Relaxed structures from a DFT study of these cases:
- a 2-atom Ti cluster on β-Si3N4(10-10) with 4.5 NH2 and 4.5 NH per nm²
- a single Ti adatom on β-Si3N4(10-10) with 4.5 NH2 and 4.5 NH per nm²
- a 3-atom Ti cluster on β-Si3N4(10-10) with 4.5 NH2 and 4.5 NH per nm²
- a 4-atom Ti cluster on β-Si3N4(10-10) with 4.5 NH2 and 4.5 NH per nm²
- a 5-atom Ti cluster on β-Si3N4(10-10) with 4.5 NH2 and 4.5 NH per nm²
- a 6-atom Ti cluster on β-Si3N4(10-10) with 4.5 NH2 and 4.5 NH per nm²

They can include metastable forms and reference structures, such as a clean host or a free molecule. Learned potentials proposed many of the starting structures, and made any amorphous part.

A slab (H30N54Si36Ti3, net moment 6 μB), relaxed in r2SCAN+rVV10 with the first 48 atoms held:
123
Lattice="11.5584 0 0 -1.5723 11.451 0 0 0 27.6" pbc="T T F"
H 10.956 0.417 2
H 8.768 2.326 2
H 6.58 4.234 2
H 4.391 6.142 2
H 2.203 8.051 2
H 0.014 9.96 2
H 4.838 0.961 3.159
H 2.649 2.87 3.159
H 0.461 4.778 3.159
H 9.831 6.686 3.159
H 7.642 8.595 3.159
H 5.454 10.504 3.159
Si 10.872 0.317 3.477
Si 8.683 2.225 3.477
Si 6.495 4.134 3.477
Si 4.306 6.042 3.477
Si 2.118 7.951 3.477
Si -0.071 9.859 3.477
N 5.232 0.477 3.956
N 9.247 0.663 3.975
N 3.044 2.386 3.956
N 7.058 2.571 3.975
N 0.855 4.294 3.956
N 4.87 4.48 3.975
N 10.225 6.203 3.956
N 2.681 6.388 3.975
N 8.037 8.111 3.956
N 0.493 8.297 3.975
N 5.848 10.02 3.956
N 9.863 10.205 3.975
N 0.355 1.511 4.179
N 9.725 3.42 4.179
N 7.536 5.328 4.179
N 5.348 7.237 4.179
N 3.159 9.145 4.179
N 0.971 11.054 4.179
Si 1.998 1.186 4.629
Si -0.19 3.095 4.629
Si 9.18 5.004 4.629
Si 6.991 6.912 4.629
Si 4.803 8.82 4.629
Si 2.614 10.729 4.629
Si 6.138 1.516 4.997
Si 3.95 3.425 4.997
Si 1.761 5.333 4.997
Si -0.427 7.242 4.997
Si 8.943 9.15 4.997
Si 6.754 11.059 4.997
N 7.252 0.603 5.942
N 5.074 2.507 5.941
N 2.874 4.41 5.946
N 0.693 6.318 5.946
N 10.061 8.233 5.953
N 7.869 10.13 5.95
N 2.105 1.294 6.362
N -0.092 3.194 6.356
N 9.283 5.098 6.354
N 7.095 7.008 6.352
N 4.901 8.904 6.355
N 2.736 10.848 6.366
Si 3.219 0.358 7.308
Si 1.018 2.268 7.31
Si 10.393 4.169 7.314
Si 8.212 6.079 7.307
Si 6.034 7.99 7.31
Si 3.851 9.904 7.302
Si 7.385 0.73 7.667
Si 5.194 2.656 7.659
Si 2.989 4.546 7.669
Si 0.8 6.446 7.67
Si 10.168 8.363 7.685
Si 7.984 10.264 7.683
N 9.009 0.397 8.112
N 4.621 4.213 8.124
N 0.257 8.021 8.139
N 6.805 2.293 8.186
N 2.439 6.115 8.171
N 9.619 9.938 8.194
N 4.122 1.447 8.341
N 1.971 3.31 8.302
N -0.223 5.222 8.294
N 9.138 7.138 8.292
N 6.929 9.065 8.293
N 0.737 10.773 8.348
N 4.746 10.984 8.302
N 0.125 1.248 8.379
N 9.506 3.144 8.392
N 7.309 5.043 8.354
N 5.139 6.947 8.368
N 2.941 8.86 8.359
Si 5.688 5.37 8.849
Si 3.521 7.296 8.834
Si 1.305 9.215 8.823
Si 10.047 1.554 8.861
H 3.427 1.952 8.902
Si 7.883 3.492 8.907
Si -0.879 11.131 8.879
H 1.547 3.524 9.196
H -0.608 5.39 9.213
H 8.81 7.249 9.242
H 5.026 10.537 9.25
H 6.696 9.096 9.282
Ti 5.355 0.576 10.07
N 9.911 1.177 10.524
N 5.519 5.18 10.55
N 7.832 3.422 10.611
N 3.522 7.286 10.588
N 1.255 9.018 10.569
N -0.792 10.961 10.591
H 5.051 4.324 10.842
H 0.964 8.082 10.847
H 8.988 0.902 10.861
H 4.323 6.722 10.903
H 0.526 9.643 10.935
H 1.491 0.099 11.024
H 7.118 2.803 11.025
H 2.712 6.864 11.032
H 8.714 3.211 11.053
H 6.395 5.208 11.062
Ti 3.371 9.566 11.117
H 9.883 11.095 11.067
H 10.425 1.681 11.233
Ti 5.778 0.13 12.238

A slab (H30N54Si36Ti3, net moment 2 μB), relaxed in r2SCAN+rVV10 with the first 48 atoms held:
123
Lattice="11.5584 0 0 -1.5723 11.451 0 0 0 27.6" pbc="T T F"
H 10.956 0.417 2
H 8.768 2.326 2
H 6.58 4.234 2
H 4.391 6.142 2
H 2.203 8.051 2
H 0.014 9.96 2
H 4.838 0.961 3.159
H 2.649 2.87 3.159
H 0.461 4.778 3.159
H 9.831 6.686 3.159
H 7.642 8.595 3.159
H 5.454 10.504 3.159
Si 10.872 0.317 3.477
Si 8.683 2.225 3.477
Si 6.495 4.134 3.477
Si 4.306 6.042 3.477
Si 2.118 7.951 3.477
Si -0.071 9.859 3.477
N 5.232 0.477 3.956
N 9.247 0.663 3.975
N 3.044 2.386 3.956
N 7.058 2.571 3.975
N 0.855 4.294 3.956
N 4.87 4.48 3.975
N 10.225 6.203 3.956
N 2.681 6.388 3.975
N 8.037 8.111 3.956
N 0.493 8.297 3.975
N 5.848 10.02 3.956
N 9.863 10.205 3.975
N 0.355 1.511 4.179
N 9.725 3.42 4.179
N 7.536 5.328 4.179
N 5.348 7.237 4.179
N 3.159 9.145 4.179
N 0.971 11.054 4.179
Si 1.998 1.186 4.629
Si -0.19 3.095 4.629
Si 9.18 5.004 4.629
Si 6.991 6.912 4.629
Si 4.803 8.82 4.629
Si 2.614 10.729 4.629
Si 6.138 1.516 4.997
Si 3.95 3.425 4.997
Si 1.761 5.333 4.997
Si -0.427 7.242 4.997
Si 8.943 9.15 4.997
Si 6.754 11.059 4.997
N 2.877 4.407 5.941
N 0.703 6.338 5.939
N 10.054 8.225 5.936
N 7.863 10.129 5.944
N 7.25 0.589 5.951
N 5.063 2.501 5.95
N 2.111 1.299 6.366
N -0.071 3.201 6.361
N 9.291 5.118 6.358
N 7.101 7.021 6.362
N 4.893 8.908 6.356
N 2.708 10.815 6.358
Si 3.214 0.356 7.309
Si 1.021 2.274 7.316
Si 10.411 4.191 7.322
Si 8.215 6.076 7.307
Si 6.014 7.989 7.306
Si 3.834 9.901 7.307
Si 10.19 8.374 7.648
Si 7.381 0.726 7.679
Si 5.201 2.629 7.676
Si 3.019 4.552 7.655
Si 0.793 6.431 7.691
Si 7.984 10.268 7.664
N 2.467 6.119 8.101
N 0.261 8.049 8.107
N 9.621 9.927 8.121
N 9.013 0.375 8.16
N 6.826 2.29 8.163
N 4.638 4.2 8.151
N 4.111 1.445 8.3
N 9.481 3.135 8.34
N 7.293 5.06 8.349
N -0.245 5.239 8.297
N 6.967 9.028 8.292
N 4.755 10.965 8.283
N 0.126 1.235 8.371
N 1.945 3.353 8.373
N 5.115 6.975 8.381
N 9.151 7.146 8.357
N 2.938 8.886 8.397
N 0.732 10.789 8.376
Si 3.475 7.305 8.841
Si 1.299 9.218 8.838
Si -0.912 11.114 8.846
Si 10.041 1.588 8.865
H 2.539 2.739 8.937
Si 7.86 3.503 8.873
Si 5.67 5.403 8.861
H 8.475 7.635 8.95
H 4.31 1.118 9.236
H 6.658 9.134 9.25
H 4.704 10.837 9.284
Ti 0.739 4.474 10.036
Ti 10.371 6.127 10.025
N -1.103 10.867 10.53
N 9.771 1.498 10.559
N 7.615 3.446 10.568
N 5.44 5.34 10.567
N 3.283 7.192 10.586
N 1.255 9.085 10.595
H 5.64 4.42 10.947
H 3.818 6.369 10.899
H 0.438 9.59 10.943
H 9.889 10.111 10.893
H 9.934 0.593 10.977
H 8.013 2.606 10.976
H 3.714 8.001 11.041
H 2.075 9.545 10.995
H 10.282 2.206 11.089
H 8.026 4.247 11.052
H 6.052 5.985 11.064
H 0.678 0.127 11.215
Ti 1.11 6.891 11.179
H -0.125 5.419 11.498

A slab (H30N54Si36Ti3, net moment 4 μB), relaxed in PBEsol with the first 48 atoms held:
123
Lattice="11.5584 0 0 -1.5723 11.451 0 0 0 27.6" pbc="T T F"
H 10.956 0.417 2
H 8.768 2.326 2
H 6.58 4.234 2
H 4.391 6.142 2
H 2.203 8.051 2
H 0.014 9.96 2
H 4.838 0.961 3.159
H 2.649 2.87 3.159
H 0.461 4.778 3.159
H 9.831 6.686 3.159
H 7.642 8.595 3.159
H 5.454 10.504 3.159
Si 10.872 0.317 3.477
Si 8.683 2.225 3.477
Si 6.495 4.134 3.477
Si 4.306 6.042 3.477
Si 2.118 7.951 3.477
Si -0.071 9.859 3.477
N 5.232 0.477 3.956
N 9.247 0.663 3.975
N 3.044 2.386 3.956
N 7.058 2.571 3.975
N 0.855 4.294 3.956
N 4.87 4.48 3.975
N 10.225 6.203 3.956
N 2.681 6.388 3.975
N 8.037 8.111 3.956
N 0.493 8.297 3.975
N 5.848 10.02 3.956
N 9.863 10.205 3.975
N 0.355 1.511 4.179
N 9.725 3.42 4.179
N 7.536 5.328 4.179
N 5.348 7.237 4.179
N 3.159 9.145 4.179
N 0.971 11.054 4.179
Si 1.998 1.186 4.629
Si -0.19 3.095 4.629
Si 9.18 5.004 4.629
Si 6.991 6.912 4.629
Si 4.803 8.82 4.629
Si 2.614 10.729 4.629
Si 6.138 1.516 4.997
Si 3.95 3.425 4.997
Si 1.761 5.333 4.997
Si -0.427 7.242 4.997
Si 8.943 9.15 4.997
Si 6.754 11.059 4.997
N 5.077 2.508 5.924
N 2.866 4.41 5.945
N 10.066 8.245 5.946
N 7.256 0.601 5.955
N 0.681 6.321 5.95
N 7.873 10.148 5.952
N 2.142 1.307 6.377
N -0.088 3.172 6.366
N 9.302 5.097 6.362
N 7.111 7.007 6.363
N 4.917 8.892 6.374
N 2.743 10.839 6.381
Si 1.053 2.279 7.332
Si 10.4 4.163 7.32
Si 8.21 6.074 7.324
Si 6.022 7.95 7.346
Si 3.852 9.888 7.326
Si 3.259 0.4 7.352
Si 5.239 2.667 7.629
Si 7.397 0.717 7.685
Si 3.014 4.572 7.671
Si 0.802 6.453 7.674
Si 10.167 8.357 7.676
Si 7.992 10.253 7.684
N 4.652 4.221 8.078
N 9.025 0.377 8.178
N 6.853 2.289 8.17
N 2.429 6.142 8.151
N 0.245 8.025 8.165
N 9.633 9.931 8.167
N 1.981 3.343 8.319
N -0.26 5.253 8.329
N 6.956 9.035 8.332
N 4.764 10.963 8.342
N 0.148 1.251 8.408
N 4.227 1.444 8.386
N 9.504 3.153 8.415
N 7.324 5.05 8.377
N 5.135 6.93 8.431
N 9.145 7.136 8.35
N 2.949 8.865 8.413
N 0.771 10.796 8.407
H 4.869 0.797 8.885
Si 10.056 1.586 8.882
Si 7.844 3.517 8.88
H 9.745 6.524 8.925
Si 3.524 7.269 8.868
Si 1.308 9.206 8.85
Si -0.881 11.126 8.87
H 7.379 8.537 9.121
H 5.205 10.454 9.115
H 0.047 4.859 9.222
Si 5.738 5.404 9.204
H 1.768 3.404 9.331
Ti 4.238 3.471 10.058
H 7.647 6.453 10.418
N 9.834 1.494 10.608
N 3.399 7.14 10.646
N 1.182 8.926 10.575
N -1.148 10.998 10.582
N 7.808 3.443 10.68
N 6.678 6.274 10.709
H 10.217 0.597 10.943
H 2.547 7.692 10.921
H 0.322 8.478 10.888
H 8.142 2.492 10.95
H 8.577 4.052 11.008
H -1.176 10.056 10.966
H 10.383 2.217 11.088
H 6.294 7.15 11.071
H 4.199 7.62 11.086
H 1.007 0.144 11.175
H 1.408 9.707 11.194
Ti 6.013 4.439 11.478
Ti 3.499 5.143 11.49

A slab (H30N54Si36Ti3, net moment 4 μB), relaxed in rev-vdW-DF2 with the first 48 atoms held:
123
Lattice="11.5584 0 0 -1.5723 11.451 0 0 0 27.6" pbc="T T F"
H 10.956 0.417 2
H 8.768 2.326 2
H 6.58 4.234 2
H 4.391 6.142 2
H 2.203 8.051 2
H 0.014 9.96 2
H 4.838 0.961 3.159
H 2.649 2.87 3.159
H 0.461 4.778 3.159
H 9.831 6.686 3.159
H 7.642 8.595 3.159
H 5.454 10.504 3.159
Si 10.872 0.317 3.477
Si 8.683 2.225 3.477
Si 6.495 4.134 3.477
Si 4.306 6.042 3.477
Si 2.118 7.951 3.477
Si -0.071 9.859 3.477
N 5.232 0.477 3.956
N 9.247 0.663 3.975
N 3.044 2.386 3.956
N 7.058 2.571 3.975
N 0.855 4.294 3.956
N 4.87 4.48 3.975
N 10.225 6.203 3.956
N 2.681 6.388 3.975
N 8.037 8.111 3.956
N 0.493 8.297 3.975
N 5.848 10.02 3.956
N 9.863 10.205 3.975
N 0.355 1.511 4.179
N 9.725 3.42 4.179
N 7.536 5.328 4.179
N 5.348 7.237 4.179
N 3.159 9.145 4.179
N 0.971 11.054 4.179
Si 1.998 1.186 4.629
Si -0.19 3.095 4.629
Si 9.18 5.004 4.629
Si 6.991 6.912 4.629
Si 4.803 8.82 4.629
Si 2.614 10.729 4.629
Si 6.138 1.516 4.997
Si 3.95 3.425 4.997
Si 1.761 5.333 4.997
Si -0.427 7.242 4.997
Si 8.943 9.15 4.997
Si 6.754 11.059 4.997
N 5.076 2.506 5.926
N 2.869 4.413 5.93
N 7.255 0.597 5.959
N 0.682 6.317 5.952
N 10.063 8.236 5.956
N 7.875 10.142 5.963
N 2.154 1.336 6.388
N -0.076 3.203 6.378
N 9.274 5.093 6.367
N 7.078 6.987 6.366
N 4.898 8.882 6.38
N 2.742 10.844 6.384
Si 10.403 4.191 7.334
Si 8.196 6.074 7.337
Si 3.859 9.902 7.338
Si 3.27 0.417 7.357
Si 1.075 2.317 7.351
Si 6.018 7.95 7.36
Si 5.262 2.699 7.627
Si 3.04 4.621 7.636
Si 7.415 0.74 7.689
Si 0.817 6.478 7.675
Si 10.187 8.378 7.685
Si 8.008 10.272 7.698
N 4.671 4.262 8.036
N 2.463 6.187 8.118
N 9.048 0.407 8.181
N 6.878 2.324 8.152
N 0.271 8.052 8.166
N 9.657 9.956 8.196
N -0.194 5.24 8.315
N 9.151 7.158 8.296
N 6.946 9.067 8.312
N 4.759 11.003 8.335
N 0.165 1.291 8.432
N 4.22 1.493 8.388
N 2.033 3.381 8.363
N 0.789 10.825 8.428
N 9.519 3.194 8.461
N 7.336 5.089 8.458
N 5.154 6.961 8.504
N 2.969 8.905 8.466
Si 10.071 1.617 8.91
Si 7.856 3.537 8.91
Si 3.532 7.299 8.898
Si 1.319 9.234 8.878
Si -0.86 11.165 8.899
H 4.818 0.878 8.96
H 1.461 3.762 9.128
Si 5.717 5.393 9.243
H 5.033 10.613 9.238
H -0.499 5.34 9.284
H 8.957 7.146 9.296
H 7.006 8.838 9.304
Ti 4.023 3.433 9.992
N 9.813 1.495 10.63
N 1.144 8.943 10.596
N -1.111 11.068 10.619
N 7.72 3.413 10.705
N 3.369 7.114 10.673
H 7.598 6.309 10.771
N 6.582 6.207 10.869
H 0.299 8.464 10.902
H 10.167 0.597 10.978
H 8.009 2.455 10.975
H 2.518 7.647 10.957
H -1.039 10.146 11.043
H 8.465 4.001 11.115
H 4.156 7.582 11.147
H 1.012 0.279 11.175
H 10.33 2.212 11.152
H 6.227 7.089 11.25
H 1.386 9.688 11.249
Ti 5.819 4.316 11.489
Ti 3.359 5.098 11.54

A slab (H30N54Si36Ti3, net moment 6 μB), relaxed in PBEsol with the first 48 atoms held:
123
Lattice="11.5584 0 0 -1.5723 11.451 0 0 0 27.6" pbc="T T F"
H 10.956 0.417 2
H 8.768 2.326 2
H 6.58 4.234 2
H 4.391 6.142 2
H 2.203 8.051 2
H 0.014 9.96 2
H 4.838 0.961 3.159
H 2.649 2.87 3.159
H 0.461 4.778 3.159
H 9.831 6.686 3.159
H 7.642 8.595 3.159
H 5.454 10.504 3.159
Si 10.872 0.317 3.477
Si 8.683 2.225 3.477
Si 6.495 4.134 3.477
Si 4.306 6.042 3.477
Si 2.118 7.951 3.477
Si -0.071 9.859 3.477
N 5.232 0.477 3.956
N 9.247 0.663 3.975
N 3.044 2.386 3.956
N 7.058 2.571 3.975
N 0.855 4.294 3.956
N 4.87 4.48 3.975
N 10.225 6.203 3.956
N 2.681 6.388 3.975
N 8.037 8.111 3.956
N 0.493 8.297 3.975
N 5.848 10.02 3.956
N 9.863 10.205 3.975
N 0.355 1.511 4.179
N 9.725 3.42 4.179
N 7.536 5.328 4.179
N 5.348 7.237 4.179
N 3.159 9.145 4.179
N 0.971 11.054 4.179
Si 1.998 1.186 4.629
Si -0.19 3.095 4.629
Si 9.18 5.004 4.629
Si 6.991 6.912 4.629
Si 4.803 8.82 4.629
Si 2.614 10.729 4.629
Si 6.138 1.516 4.997
Si 3.95 3.425 4.997
Si 1.761 5.333 4.997
Si -0.427 7.242 4.997
Si 8.943 9.15 4.997
Si 6.754 11.059 4.997
N 7.272 0.62 5.937
N 5.069 2.503 5.957
N 2.876 4.414 5.953
N 0.696 6.317 5.951
N 10.062 8.232 5.956
N 7.873 10.131 5.956
N 2.112 1.306 6.371
N -0.095 3.202 6.367
N 9.275 5.102 6.367
N 7.092 7.012 6.364
N 4.893 8.91 6.359
N 2.723 10.839 6.364
Si 3.223 0.351 7.314
Si 1.016 2.267 7.32
Si 10.386 4.168 7.33
Si 8.202 6.078 7.325
Si 6.021 7.997 7.314
Si 3.871 9.938 7.337
Si 7.348 0.686 7.678
Si 5.186 2.64 7.684
Si 2.986 4.54 7.681
Si 0.792 6.432 7.681
Si 10.156 8.354 7.691
Si 7.971 10.258 7.695
N 8.994 0.383 8.14
N 4.615 4.204 8.147
N 0.24 8.004 8.144
N 6.792 2.27 8.221
N 2.425 6.101 8.208
N 9.607 9.925 8.211
N 1.958 3.31 8.337
N -0.245 5.222 8.343
N 9.127 7.13 8.342
N 6.93 9.043 8.338
N 0.717 10.765 8.341
N 4.725 10.993 8.328
N 0.11 1.245 8.385
N 4.106 1.436 8.398
N 9.488 3.143 8.414
N 7.301 5.041 8.394
N 5.117 6.946 8.366
N 2.922 8.857 8.364
Si 3.506 7.304 8.846
Si 1.288 9.208 8.814
Si 10.03 1.549 8.873
H 3.374 1.981 8.902
Si 7.859 3.472 8.921
Si 5.673 5.378 8.877
Si -0.89 11.128 8.885
H 1.41 3.648 9.133
H 10.716 5.613 9.079
H 8.57 7.473 9.13
H 6.411 9.35 9.169
Ti 5.393 0.427 9.938
N 9.931 1.187 10.561
N 7.723 3.356 10.631
N 5.527 5.247 10.601
N 3.555 7.346 10.616
N 1.182 9.013 10.572
N -0.784 10.976 10.61
H 0.897 8.061 10.838
H 8.989 0.963 10.903
H 4.845 4.533 10.887
H 4.403 6.811 10.917
H 0.4 9.642 10.892
H 1.535 0.118 11.004
H 7.082 2.624 11.009
H 6.425 4.911 10.993
H 2.768 6.894 11.095
Ti 3.202 9.616 11.106
H 9.884 11.205 11.067
H 10.404 1.801 11.226
H 8.57 3.421 11.193
H 4.829 10.722 11.162
Ti 5.265 0.21 12.301

A slab (H30N54Si36Ti3, net moment 6 μB), relaxed in rev-vdW-DF2 with the first 48 atoms held:
123
Lattice="11.5584 0 0 -1.5723 11.451 0 0 0 27.6" pbc="T T F"
H 10.956 0.417 2
H 8.768 2.326 2
H 6.58 4.234 2
H 4.391 6.142 2
H 2.203 8.051 2
H 0.014 9.96 2
H 4.838 0.961 3.159
H 2.649 2.87 3.159
H 0.461 4.778 3.159
H 9.831 6.686 3.159
H 7.642 8.595 3.159
H 5.454 10.504 3.159
Si 10.872 0.317 3.477
Si 8.683 2.225 3.477
Si 6.495 4.134 3.477
Si 4.306 6.042 3.477
Si 2.118 7.951 3.477
Si -0.071 9.859 3.477
N 5.232 0.477 3.956
N 9.247 0.663 3.975
N 3.044 2.386 3.956
N 7.058 2.571 3.975
N 0.855 4.294 3.956
N 4.87 4.48 3.975
N 10.225 6.203 3.956
N 2.681 6.388 3.975
N 8.037 8.111 3.956
N 0.493 8.297 3.975
N 5.848 10.02 3.956
N 9.863 10.205 3.975
N 0.355 1.511 4.179
N 9.725 3.42 4.179
N 7.536 5.328 4.179
N 5.348 7.237 4.179
N 3.159 9.145 4.179
N 0.971 11.054 4.179
Si 1.998 1.186 4.629
Si -0.19 3.095 4.629
Si 9.18 5.004 4.629
Si 6.991 6.912 4.629
Si 4.803 8.82 4.629
Si 2.614 10.729 4.629
Si 6.138 1.516 4.997
Si 3.95 3.425 4.997
Si 1.761 5.333 4.997
Si -0.427 7.242 4.997
Si 8.943 9.15 4.997
Si 6.754 11.059 4.997
N 7.253 0.603 5.952
N 5.074 2.507 5.953
N 2.875 4.411 5.957
N 0.694 6.319 5.958
N 10.061 8.233 5.964
N 7.87 10.132 5.961
N 2.106 1.296 6.372
N -0.094 3.193 6.366
N 9.281 5.095 6.364
N 7.096 7.004 6.361
N 4.906 8.906 6.362
N 2.742 10.854 6.375
Si 3.227 0.366 7.329
Si 1.024 2.274 7.33
Si 10.399 4.176 7.334
Si 8.218 6.084 7.327
Si 6.041 7.994 7.327
Si 3.857 9.91 7.318
Si 7.398 0.746 7.681
Si 5.203 2.664 7.681
Si 2.999 4.558 7.689
Si 0.811 6.459 7.691
Si 10.179 8.374 7.705
Si 7.994 10.275 7.701
N 9.022 0.412 8.135
N 4.635 4.227 8.146
N 6.821 2.309 8.204
N 2.451 6.128 8.203
N 0.27 8.038 8.159
N 9.629 9.951 8.22
N 1.983 3.313 8.334
N -0.21 5.227 8.319
N 9.145 7.147 8.316
N 6.934 9.075 8.317
N 4.756 10.993 8.332
N 0.136 1.266 8.428
N 4.13 1.453 8.38
N 9.52 3.163 8.444
N 7.326 5.061 8.41
N 5.153 6.963 8.411
N 2.951 8.872 8.388
N 0.745 10.79 8.388
Si 10.054 1.567 8.912
H 3.417 1.979 8.92
Si 5.697 5.382 8.899
Si 3.532 7.313 8.883
Si 1.317 9.23 8.87
Si -0.871 11.144 8.925
Si 7.892 3.501 8.956
H 1.542 3.541 9.227
H -0.571 5.368 9.263
H 8.852 7.219 9.291
H 6.749 9.056 9.326
H 5.072 10.527 9.254
Ti 5.335 0.52 10.11
N 9.898 1.163 10.578
N 5.507 5.189 10.608
N 3.541 7.328 10.647
N 1.245 9.017 10.624
N -0.792 10.964 10.648
N 7.802 3.401 10.668
H 8.959 0.88 10.895
H 4.998 4.341 10.889
H 0.962 8.064 10.897
H 4.343 6.749 10.967
H 0.486 9.636 10.977
H 1.48 0.124 11.09
H 7.111 2.725 11.058
H 8.69 3.269 11.147
H 6.394 5.167 11.121
H 2.717 6.918 11.105
H 9.865 11.097 11.113
Ti 3.342 9.625 11.171
H 10.382 1.695 11.301
Ti 5.782 0.149 12.288

A slab (H30N54Si36Ti4, net moment 4 μB), relaxed in r2SCAN+rVV10 with the first 48 atoms held:
124
Lattice="11.5584 0 0 -1.5723 11.451 0 0 0 27.6" pbc="T T F"
H 10.956 0.417 2
H 8.768 2.326 2
H 6.58 4.234 2
H 4.391 6.142 2
H 2.203 8.051 2
H 0.014 9.96 2
H 4.838 0.961 3.159
H 2.649 2.87 3.159
H 0.461 4.778 3.159
H 9.831 6.686 3.159
H 7.642 8.595 3.159
H 5.454 10.504 3.159
Si 10.872 0.317 3.477
Si 8.683 2.225 3.477
Si 6.495 4.134 3.477
Si 4.306 6.042 3.477
Si 2.118 7.951 3.477
Si -0.071 9.859 3.477
N 5.232 0.477 3.956
N 9.247 0.663 3.975
N 3.044 2.386 3.956
N 7.058 2.571 3.975
N 0.855 4.294 3.956
N 4.87 4.48 3.975
N 10.225 6.203 3.956
N 2.681 6.388 3.975
N 8.037 8.111 3.956
N 0.493 8.297 3.975
N 5.848 10.02 3.956
N 9.863 10.205 3.975
N 0.355 1.511 4.179
N 9.725 3.42 4.179
N 7.536 5.328 4.179
N 5.348 7.237 4.179
N 3.159 9.145 4.179
N 0.971 11.054 4.179
Si 1.998 1.186 4.629
Si -0.19 3.095 4.629
Si 9.18 5.004 4.629
Si 6.991 6.912 4.629
Si 4.803 8.82 4.629
Si 2.614 10.729 4.629
Si 6.138 1.516 4.997
Si 3.95 3.425 4.997
Si 1.761 5.333 4.997
Si -0.427 7.242 4.997
Si 8.943 9.15 4.997
Si 6.754 11.059 4.997
N 7.243 0.58 5.933
N 5.062 2.51 5.932
N 2.887 4.421 5.938
N 0.685 6.319 5.945
N 7.866 10.136 5.947
N 10.057 8.228 5.951
N 2.144 1.322 6.368
N -0.077 3.198 6.362
N 9.278 5.086 6.356
N 7.089 6.985 6.357
N 4.912 8.9 6.359
N 2.742 10.836 6.363
Si 3.24 0.37 7.311
Si 1.039 2.268 7.311
Si 10.394 4.17 7.316
Si 8.209 6.064 7.316
Si 6.038 7.984 7.31
Si 3.862 9.904 7.31
Si 7.398 0.741 7.65
Si 5.247 2.657 7.64
Si 3.008 4.585 7.65
Si 0.8 6.471 7.666
Si 10.174 8.371 7.68
Si 7.994 10.281 7.675
N 6.871 2.327 8.04
N 9.021 0.41 8.135
N 4.631 4.207 8.144
N 2.447 6.151 8.11
N 0.257 8.039 8.166
N 9.628 9.949 8.15
N 4.171 1.453 8.331
N 1.977 3.346 8.329
N -0.199 5.221 8.29
N 9.143 7.141 8.278
N 6.938 9.073 8.283
N 4.745 11.008 8.286
N 0.144 1.239 8.364
N 9.517 3.157 8.4
N 7.326 5.048 8.403
N 5.15 6.959 8.402
N 2.97 8.878 8.395
N 0.768 10.782 8.352
Si 3.517 7.293 8.832
Si 10.077 1.58 8.871
Si 7.87 3.453 8.915
Si 5.704 5.38 8.913
Si 1.329 9.219 8.852
Si -0.859 11.12 8.864
H 4.713 0.884 8.988
H 1.331 3.793 8.98
H -0.519 5.332 9.242
H 4.942 10.702 9.23
H 9.035 7.06 9.279
H 7.018 8.845 9.263
Ti 3.48 2.816 9.997
N 7.637 3.106 10.55
N 10.024 1.3 10.566
N 5.562 5.263 10.616
N 3.356 7.075 10.585
N 1.295 9.001 10.568
N -0.895 10.853 10.559
H 2.467 7.54 10.846
H 0.357 9.159 10.929
H 9.118 1.536 10.962
H 1.885 9.681 11.046
H 9.747 11.046 10.951
H 10.753 1.761 11.101
H 6.183 5.929 11.093
H 4.083 7.615 11.058
H -0.214 11.422 11.066
H 8.3 3.585 11.163
H 2.355 3.673 11.31
Ti 5.788 3.338 11.4
Ti 3.689 5.04 11.492
Ti 3.496 2.55 12.519
H 4.702 4.089 12.865
